bare Ru(0001) slab, reaction [C2H3O2]* + HfI4 → I* + [C2H3O2]HfI3* at a full inhibitor layer of acetic acid (bound by AcOH → C2H3O2* + ½ H2; 7.6 per nm²), less one molecule per cell,, A = 1.57 nm² per cell; optB88-vdW//r2SCAN+rVV10 (remark: not checked against measurements); reaction energy before product desorption, relative to the separated reactants: -1.82 eV
bare Mo(110), reaction Mo(cht)(CO)3 → Mo(cht)(CO)2* + CO* (Mo(cht)(CO)3 = tricarbonyl(cycloheptatriene)molybdenum) at a full inhibitor layer of butanethiol (bound by BuSH → C4H9S* + ½ H2; 5.9 per nm²), less one molecule per cell,, 1.54 nm² cell; optB88-vdW//r2SCAN+rVV10 (remark: not checked against measurements; a spectator ligand has slipped on or left its metal; other bonds change too; the inhibitors move aside, over an unknown barrier); reaction energy before product desorption, relative to the separated reactants: -0.18 eV